First-principles data

1. adsorbed 1,3-C6H8 (cyclohexadiene) on Mo(111), chd: 1,3-cyclohexadiene: detailed balance with unit sticking on r2SCAN+rVV10//rev-vdW-DF2 (remark: the same calculation in rev-vdW-DF2 missed its lab check on binding energies) log₁₀ of the desorption rate coefficient in s⁻¹ at 200 °C -12.2, log₁₀ of the desorption rate coefficient in s⁻¹ at 300 °C -7.0, log₁₀ of the desorption rate coefficient in s⁻¹ at 400 °C -3.3
2. CH3OH adspecies on the Si termination of C54 TiSi2(111): detailed balance with unit sticking on r2SCAN+rVV10//rev-vdW-DF2 (remark: the same calculation in rev-vdW-DF2 missed its lab check on binding energies) log₁₀ of the desorption rate coefficient in s⁻¹ at 200 °C 11.1, log₁₀ of the desorption rate coefficient in s⁻¹ at 300 °C 11.9, log₁₀ of the desorption rate coefficient in s⁻¹ at 400 °C 12.5
3. adsorbed SiF4 on Ir(211): detailed balance with unit sticking on r2SCAN+rVV10//rev-vdW-DF2 (remark: the same calculation in rev-vdW-DF2 missed its lab check on binding energies) log₁₀ of the desorption rate coefficient in s⁻¹ at 200 °C 11.3, log₁₀ of the desorption rate coefficient in s⁻¹ at 300 °C 11.8, log₁₀ of the desorption rate coefficient in s⁻¹ at 400 °C 12.1
4. CH3CHO on the Si-terminated IrSi(011) surface (axes b < a < c): detailed balance with unit sticking on optB88-vdW//rev-vdW-DF2 (remark: the same calculation in rev-vdW-DF2 missed its lab check on binding energies) log₁₀ of the desorption rate coefficient in s⁻¹ at 200 °C 1.6, log₁₀ of the desorption rate coefficient in s⁻¹ at 300 °C 4.5, log₁₀ of the desorption rate coefficient in s⁻¹ at 400 °C 6.5
5. adsorbed cyclo[CH2CH2CH2CH2CH2] on the Si-terminated NbSi2(10-12) surface: detailed balance with unit sticking on optB88-vdW//rev-vdW-DF2 (remark: the same calculation in rev-vdW-DF2 missed its lab check on binding energies) log₁₀ of the desorption rate coefficient in s⁻¹ at 200 °C 10.5, log₁₀ of the desorption rate coefficient in s⁻¹ at 300 °C 11.3, log₁₀ of the desorption rate coefficient in s⁻¹ at 400 °C 11.9
6. WCl6 adsorbed on W(110): detailed balance with unit sticking on optB88-vdW//rev-vdW-DF2 (remark: the same calculation in rev-vdW-DF2 missed its lab check on binding energies; some starts fell apart, so it may be short-lived) log₁₀ of the desorption rate coefficient in s⁻¹ at 200 °C -17.4, log₁₀ of the desorption rate coefficient in s⁻¹ at 300 °C -11.7, log₁₀ of the desorption rate coefficient in s⁻¹ at 400 °C -7.7
7. SiH3F on the Ru/Si-terminated CsCl-type RuSi(110) surface: detailed balance with unit sticking on RPBE//rev-vdW-DF2 (remark: the same calculation in rev-vdW-DF2 missed its lab check on binding energies; some starts fell apart, so it may be short-lived) log₁₀ of the desorption rate coefficient in s⁻¹ at 200 °C 5.9, log₁₀ of the desorption rate coefficient in s⁻¹ at 300 °C 7.7, log₁₀ of the desorption rate coefficient in s⁻¹ at 400 °C 9.0
8. Ru(dmpd)2 adsorbed on Ru(10-11), dmpd: 2,4-dimethylpentadienyl: detailed balance with unit sticking on optB88-vdW//rev-vdW-DF2 (remark: the same calculation in rev-vdW-DF2 missed its lab check on binding energies) log₁₀ of the desorption rate coefficient in s⁻¹ at 200 °C 3.7, log₁₀ of the desorption rate coefficient in s⁻¹ at 300 °C 6.1, log₁₀ of the desorption rate coefficient in s⁻¹ at 400 °C 7.7
9. Ti(C6H6)2 adsorbed on Al-terminated γ-TiAl(110): detailed balance with unit sticking on optB88-vdW//rev-vdW-DF2 (remark: the same calculation in rev-vdW-DF2 missed its lab check on binding energies) log₁₀ of the desorption rate coefficient in s⁻¹ at 200 °C 8.5, log₁₀ of the desorption rate coefficient in s⁻¹ at 300 °C 9.8, log₁₀ of the desorption rate coefficient in s⁻¹ at 400 °C 10.8
10. Al(Me-amd)(C2H5)2/NiAl(110) (Al/Ni termination), Me-amd: N,N'-dimethylacetamidinate: detailed balance with unit sticking on optB88-vdW//rev-vdW-DF2 (remark: the same calculation in rev-vdW-DF2 missed its lab check on binding energies) log₁₀ of the desorption rate coefficient in s⁻¹ at 200 °C 5.8, log₁₀ of the desorption rate coefficient in s⁻¹ at 300 °C 8.5, log₁₀ of the desorption rate coefficient in s⁻¹ at 400 °C 10.4
11. TaBr3 adsorbed on N-terminated ε-TaN(10-11): detailed balance with unit sticking on r2SCAN+rVV10//rev-vdW-DF2 (remark: the same calculation in rev-vdW-DF2 missed its lab check on binding energies) log₁₀ of the desorption rate coefficient in s⁻¹ at 200 °C -45.6, log₁₀ of the desorption rate coefficient in s⁻¹ at 300 °C -34.3, log₁₀ of the desorption rate coefficient in s⁻¹ at 400 °C -26.4
12. Al(C2H5)2Cl adsorbed on the Al/Sc-terminated Al3Sc(111) surface: detailed balance with unit sticking on optB88-vdW//rev-vdW-DF2 (remark: the same calculation in rev-vdW-DF2 missed its lab check on binding energies) log₁₀ of the desorption rate coefficient in s⁻¹ at 200 °C -0.6, log₁₀ of the desorption rate coefficient in s⁻¹ at 300 °C 2.5, log₁₀ of the desorption rate coefficient in s⁻¹ at 400 °C 4.7
13. Al(dmap)(CH3)2 adsorbed on Ni(111), dmap: 1-dimethylamino-2-propoxide: detailed balance with unit sticking on optB88-vdW//rev-vdW-DF2 (remark: the same calculation in rev-vdW-DF2 missed its lab check on binding energies) log₁₀ of the desorption rate coefficient in s⁻¹ at 200 °C 3.8, log₁₀ of the desorption rate coefficient in s⁻¹ at 300 °C 6.2, log₁₀ of the desorption rate coefficient in s⁻¹ at 400 °C 7.9
14. adsorbed BF3 on Rh(211): detailed balance with unit sticking on optB88-vdW//rev-vdW-DF2 (remark: the same calculation in rev-vdW-DF2 missed its lab check on binding energies) log₁₀ of the desorption rate coefficient in s⁻¹ at 200 °C 11.6, log₁₀ of the desorption rate coefficient in s⁻¹ at 300 °C 12.0, log₁₀ of the desorption rate coefficient in s⁻¹ at 400 °C 12.2
15. HF(ads) on Al-terminated CuAl2(001), θ phase: detailed balance with unit sticking on r2SCAN+rVV10//rev-vdW-DF2 (remark: the same calculation in rev-vdW-DF2 missed its lab check on binding energies; some starts fell apart, so it may be short-lived) log₁₀ of the desorption rate coefficient in s⁻¹ at 200 °C 11.6, log₁₀ of the desorption rate coefficient in s⁻¹ at 300 °C 12.0, log₁₀ of the desorption rate coefficient in s⁻¹ at 400 °C 12.3
16. H2O adsorbed on Al-terminated Al3Ti(110): detailed balance with unit sticking on r2SCAN+rVV10//rev-vdW-DF2 (remark: the same calculation in rev-vdW-DF2 missed its lab check on binding energies) log₁₀ of the desorption rate coefficient in s⁻¹ at 200 °C 9.3, log₁₀ of the desorption rate coefficient in s⁻¹ at 300 °C 10.3, log₁₀ of the desorption rate coefficient in s⁻¹ at 400 °C 10.9
17. Al(acac)(CH3)2 adsorbed on Al/Rh-terminated RhAl(110), acac: acetylacetonate: detailed balance with unit sticking on rev-vdW-DF2 (remark: this method missed its lab check on binding energies) log₁₀ of the desorption rate coefficient in s⁻¹ at 200 °C 5.0, log₁₀ of the desorption rate coefficient in s⁻¹ at 300 °C 7.9, log₁₀ of the desorption rate coefficient in s⁻¹ at 400 °C 9.8
18. HCHO adsorbed on the Al/Co-terminated CoAl(110) surface: detailed balance with unit sticking on optB88-vdW//rev-vdW-DF2 (remark: the same calculation in rev-vdW-DF2 missed its lab check on binding energies) log₁₀ of the desorption rate coefficient in s⁻¹ at 200 °C 0.6, log₁₀ of the desorption rate coefficient in s⁻¹ at 300 °C 3.5, log₁₀ of the desorption rate coefficient in s⁻¹ at 400 °C 5.6
19. NiCl2 adsorbed on Ni/Si-terminated NiSi(111): detailed balance with unit sticking on RPBE//rev-vdW-DF2 (remark: the same calculation in rev-vdW-DF2 missed its lab check on binding energies) log₁₀ of the desorption rate coefficient in s⁻¹ at 200 °C -13.6, log₁₀ of the desorption rate coefficient in s⁻¹ at 300 °C -8.3, log₁₀ of the desorption rate coefficient in s⁻¹ at 400 °C -4.6
20. CoCp(CO)2 adsorbed on Si-terminated CoSi2(111): detailed balance with unit sticking on rev-vdW-DF2 (remark: this method missed its lab check on binding energies) log₁₀ of the desorption rate coefficient in s⁻¹ at 200 °C 5.0, log₁₀ of the desorption rate coefficient in s⁻¹ at 300 °C 7.3, log₁₀ of the desorption rate coefficient in s⁻¹ at 400 °C 8.9
21. SiHCl3 adsorbed on the (111) facet of NiSi2 with Si as the terminating layer: detailed balance with unit sticking on rev-vdW-DF2 (remark: this method missed its lab check on binding energies) log₁₀ of the desorption rate coefficient in s⁻¹ at 200 °C 12.3, log₁₀ of the desorption rate coefficient in s⁻¹ at 300 °C 12.9, log₁₀ of the desorption rate coefficient in s⁻¹ at 400 °C 13.2
22. H2 on the Si-terminated PtSi(011) surface (axes b < a < c): detailed balance with unit sticking on rev-vdW-DF2 (remark: this method missed its lab check on binding energies) log₁₀ of the desorption rate coefficient in s⁻¹ at 200 °C 11.8, log₁₀ of the desorption rate coefficient in s⁻¹ at 300 °C 11.7, log₁₀ of the desorption rate coefficient in s⁻¹ at 400 °C 11.6
23. adsorbed CHCNH2 on Co(0001): detailed balance with unit sticking on RPBE//rev-vdW-DF2 (remark: the same calculation in rev-vdW-DF2 missed its lab check on binding energies) log₁₀ of the desorption rate coefficient in s⁻¹ at 200 °C -4.3, log₁₀ of the desorption rate coefficient in s⁻¹ at 300 °C -0.5, log₁₀ of the desorption rate coefficient in s⁻¹ at 400 °C 2.2
24. O2 adsorbed on Sc/Si-terminated ScSi(010) (axes c < a < b): detailed balance with unit sticking on r2SCAN+rVV10//rev-vdW-DF2 (remark: the same calculation in rev-vdW-DF2 missed its lab check on binding energies; the program warned about an electronic state) log₁₀ of the desorption rate coefficient in s⁻¹ at 200 °C -25.6, log₁₀ of the desorption rate coefficient in s⁻¹ at 300 °C -18.3, log₁₀ of the desorption rate coefficient in s⁻¹ at 400 °C -13.3